First-principles data

Task: estimate the r2SCAN+rVV10 result for Ca$_4$YTe$_5$ in I4/mmm.
Answer: C$_{abs}$/V of a small sphere in water (400–700 nm) 1.6 μm²/μm³ and C$_{abs}$/V of a small sphere in water (700–1350 nm) 7.6 μm²/μm³